* ordered CdTe0.75S0.25 [I-42m, no. 121]: r2SCAN+rVV10 theoretical VBM–CBM gap 1.13 eV
* BeFe4SiTiW [I41md, no. 109]: HSE06 theoretical VBM–CBM gap 1.09 eV
* MgPdTe [F-43m, no. 216]: r2SCAN+rVV10 theoretical VBM–CBM gap 0.00 eV
* Al3CaMg5Na3P8 [P1, no. 1]: HSE06 theoretical VBM–CBM gap 2.42 eV
* AgBiCu23As7S32 [P-42m]: r2SCANh theoretical VBM–CBM gap 0.31 eV
* In2Ta9TlW6 [Pmmn, no. 59]: r2SCAN theoretical VBM–CBM gap 0.00 eV
* CaH2 [Fm-3m, no. 225]: HSE06 theoretical VBM–CBM gap 1.08 eV
* F9Ga2In [P321, no. 150]: HSE06 theoretical VBM–CBM gap 6.91 eV